Calculated properties

With DFT-r2SCAN, we obtain for interstitial V in NbSi2 in P6222 (remark: not checked against measurements) a V defect formation energy (reference: elemental bulk V) of 3.31 eV. With DFT-r2SCAN, we obtain for an added Hf atom in a-SiN:H (H content 20 at.%) (+2 charge state, Fermi level at the middle of the gap, averaged over supercells using the most stable site in each) (remark: not checked against measurements; the glass is a bond-switching model) a solution energy with respect to elemental bulk Hf of 0.68 eV and a solution energy (atomic Hf reference) of -5.68 eV.